formula; system; functional; remark; χ (bulk CBM, two-surface average) [eV]
slab model of the monoclinic ZrO₂ (011) surface (P21/c, free-standing, 8 cation layers); surface loading of 5 H₂O for every 38 Å² of each face; r²SCAN+rVV10; "not checked against measurements; some molecules are loosely bound and turn easily; sensitive to the arrangement of H; the k-mesh can miss a band edge"; 1.71